formula	symmetry	system	theory	formation enthalpy [eV]
GaAlP2	P-4m2, tetragonal	neutral Ga_i, 32-site supercell, all Δμ = 0 relative to the elemental phases	PBE+D3	3.49